1. ScAl (Pm-3m), freestanding 3.1 nm thick membrane with (110) surface orientation, made, 13-layer slab at 300 K, current in the [001] direction: PBEsol on rescaled r2SCAN geometries (remark: not checked against measurements) ballistic conductance per unit width at E − EF = -0.2 eV 15.0 G₀/nm, ballistic conductance per unit width at E − EF = -0.1 eV 14.7 G₀/nm, ballistic conductance per unit width at E − EF = +0.1 eV 15.5 G₀/nm, ballistic conductance per unit width at E − EF = +0.2 eV 15.8 G₀/nm
2. Re (P63/mmc), free-standing 1.05 nm thick (10-11) film, 10 atomic layers, both faces Re-terminated and cut 0.35 Å above the next layer, 300 K, current along [11-2-3]: r²SCAN (remark: not checked against measurements) width-normalised Sharvin conductance GSh/W 8.66 G₀/nm, area-normalized ballistic conductance 0.637 ×10¹⁵ S/m², ballistic conductance per unit area relative to bulk 0.456, CRTA conductivity divided by the bulk value at identical τ 0.195
3. PdSi (Pnma), freestanding 1.38 nm thick membrane with (010) surface orientation, made, 8-layer slab at 300 K, current in the [001] direction: PBEsol + non-self-consistent spin-orbit coupling on rescaled r2SCAN geometries (remark: not checked against measurements) width-normalised Sharvin conductance GSh/W 5.39 G₀/nm, area-normalized ballistic conductance 0.305 ×10¹⁵ S/m², ballistic conductance per unit area relative to bulk 0.659, CRTA conductivity divided by the bulk value at identical τ 0.343
4. Al3Ti (I4/mmm), freestanding 0.91 nm thick membrane with (112) surface orientation, made, D022 structure, 4 atomic planes, 300 K, transport direction [11-1]: PBEsol on rescaled r2SCAN geometries (remark: not checked against measurements; functionals differ widely on its moments) width-normalised Sharvin conductance GSh/W 5.25 G₀/nm, area-normalized ballistic conductance 0.445 ×10¹⁵ S/m², ballistic conductance per unit area relative to bulk 0.866, CRTA conductivity divided by the bulk value at identical τ 0.562
5. TaSi2 (P6_222), freestanding 1.31 nm thick membrane with (0001) surface orientation, made, 6-layer slab at 300 K, current in the [11-20] direction: RPBE on rescaled r2SCAN geometries (remark: not checked against measurements) ballistic conductance per unit width at E − EF = -0.2 eV 10.1 G₀/nm, ballistic conductance per unit width at E − EF = -0.1 eV 9.91 G₀/nm, ballistic conductance per unit width at E − EF = +0.1 eV 10.2 G₀/nm, ballistic conductance per unit width at E − EF = +0.2 eV 9.63 G₀/nm
6. HfSi2 (Cmcm), freestanding 0.47 nm thick membrane with (110) surface orientation, made, 8 atomic layers, symmetric Si termination, as-cut d12 = 0.38 Å to the subsurface Si layer, T = 300 K, I ∥ [1-10]: PBEsol on rescaled r2SCAN geometries (remark: not checked against measurements) width-normalised Sharvin conductance GSh/W 2.25 G₀/nm, area-normalized ballistic conductance 0.371 ×10¹⁵ S/m², ballistic conductance per unit area relative to bulk 1.44, CRTA conductivity divided by the bulk value at identical τ 1.21
7. WC (P-6m2), freestanding 0.71 nm thick membrane with (0001) surface orientation, made, 5 atomic layers, W-terminated on both sides, ordered N adlayer of 6.8 atoms/nm² on the top surface, T = 300 K, transport along [11-20]: r²SCAN (remark: not checked against measurements) ballistic conductance per unit width at E − EF = -0.2 eV 7.04 G₀/nm, ballistic conductance per unit width at E − EF = -0.1 eV 6.82 G₀/nm, ballistic conductance per unit width at E − EF = +0.1 eV 5.01 G₀/nm, ballistic conductance per unit width at E − EF = +0.2 eV 4.16 G₀/nm
8. AuAl2 (Fm-3m), free-standing 0.21 nm thick (110) film, 1 atomic layer, 300 K, current along [001]: PBEsol on rescaled r2SCAN geometries (remark: not checked against measurements) ballistic conductance per unit width at E − EF = -0.2 eV 3.40 G₀/nm, ballistic conductance per unit width at E − EF = -0.1 eV 3.62 G₀/nm, ballistic conductance per unit width at E − EF = +0.1 eV 3.49 G₀/nm, ballistic conductance per unit width at E − EF = +0.2 eV 2.95 G₀/nm
9. NbAs (I4_1md), freestanding 1.13 nm thick membrane with (112) surface orientation, made, [1-10] transport at 300 K, asymmetrically terminated film of 10 atomic planes, Nb-terminated top side decorated with ordered N adatoms at an areal density of 3.2 nm⁻²: RPBE on rescaled r2SCAN geometries (remark: not checked against measurements; functionals differ widely on its moments) width-normalised Sharvin conductance GSh/W 1.77 G₀/nm, area-normalized ballistic conductance 0.120 ×10¹⁵ S/m², ballistic conductance per unit area relative to bulk 2.00, CRTA conductivity divided by the bulk value at identical τ 0.539, ballistic conductance normalized to the clean-film value in the same crystallographic direction 0.906
10. OsSi (Pm-3m), freestanding 0.76 nm thick membrane with (111) surface orientation, made, 9-atomic-layer slab, Si termination on both surfaces, 300 K, current ∥ [1-21]: PBEsol + non-self-consistent spin-orbit coupling on rescaled r2SCAN geometries (remark: not checked against measurements) ballistic conductance per unit width at E − EF = -0.2 eV 7.15 G₀/nm, ballistic conductance per unit width at E − EF = -0.1 eV 6.75 G₀/nm, ballistic conductance per unit width at E − EF = +0.1 eV 4.90 G₀/nm, ballistic conductance per unit width at E − EF = +0.2 eV 4.28 G₀/nm
11. Os (P6_3/mmc), freestanding 0.65 nm thick membrane with (0001) surface orientation, made, 3 layers of atoms, upper face decorated with ordered hydrogen adatoms (7.7 nm⁻²), J ∥ [11-20], T = 300 K: r²SCAN (remark: not checked against measurements) ballistic conductance per unit width at E − EF = -0.2 eV 8.69 G₀/nm, ballistic conductance per unit width at E − EF = -0.1 eV 9.51 G₀/nm, ballistic conductance per unit width at E − EF = +0.1 eV 10.3 G₀/nm, ballistic conductance per unit width at E − EF = +0.2 eV 10.7 G₀/nm
12. Cu2Al3 (P-3m1), freestanding 1.14 nm thick membrane with (10-10) surface orientation, made, 10-atomic-layer slab, Al termination on both surfaces, 300 K, current ∥ [0001]: PBEsol on rescaled r2SCAN geometries (remark: not checked against measurements) ballistic conductance per unit width at E − EF = -0.2 eV 7.01 G₀/nm, ballistic conductance per unit width at E − EF = -0.1 eV 6.14 G₀/nm, ballistic conductance per unit width at E − EF = +0.1 eV 4.98 G₀/nm, ballistic conductance per unit width at E − EF = +0.2 eV 5.92 G₀/nm